DFT results

Compound	Space group	System	Theory	Remark	Computed band gap [eV]	measured
MgZnO2	Pmc21, no. 26	ε = +3% along [100], all other strain components zero	AM05	-	2.0	Mg0.5Zn0.5O (alloy): band gap 4.5 eV (film, metastable solid solution)
SnSiGe2	P-4m2, no. 115	+1.5% (100) biaxial strain, out-of-plane dimension fixed	DFT-PBE	-	0.0	-
CsTlBr3	Fm-3m, no. 225	-	DFT-PBEsol	doubtful: the gap is so narrow that the bands may be crossed or inverted	0.1	-
NbMo3S7Se	Pm	-	rev-vdW-DF2	-	0.0	-
SrCaAsCl	Pmmm	-	PBE0	-	1.4	-
Bi4AsO4Br	C2/m, no. 12	-	DFT-PBE	doubtful: the gap is so narrow that the bands may be crossed or inverted	0.1	-
Al2PAs	R-3m, no. 166	under biaxial strain of +2% in the (0001) plane	revPBE	-	0.0	-
Li3PO4	Pmn21, no. 31	with the lattice vectors of Li3VO4	DFT-r2SCAN	-	6.3	unstrained Li3PO4 (γ, Pnma): band gap 8.0 eV (single crystal)